First-principles data

- antiparallel bilayer of WSi2N4 midway between AbBcBbA BaAcAaB and AbBcBbA CbBaBbC stacking, stacking listed bottom to top, anions in uppercase: r2SCAN+rVV10 (remark: not checked against measurements) energy relative to AbBcBbA BaAcAaB stacking 33.81 meV per unit cell, interlayer spacing between the facing atomic planes 3.084 Å
- antiparallel bilayer of MoSi2N4 in AbBcBbA CbBaBbC stacking, stacking listed bottom to top, anions in uppercase: LDA (remark: not checked against measurements) energy relative to AbBcBbA BaAcAaB stacking 38.86 meV per unit cell, interlayer spacing between the facing atomic planes 3.176 Å, interlayer shear mode of rigid layers 6.8 cm-1, interlayer breathing mode of rigid layers 23.7 cm-1